DFT results

Task: estimate the DFT (PBEsol) result for the Al impurity on the (100) surface of copper (Cu) [Fm-3m] (unreconstructed vicinal (9 -1 1) surface, steps along [011], terrace width 11.4 Å, one Al per 7.6 Å of step length, Al substituting for a surface-layer Cu atom in the middle of the terrace) (remark: converged only to about 0.04 eV).
Answer: ΔΦ relative to the clean surface -0.03 eV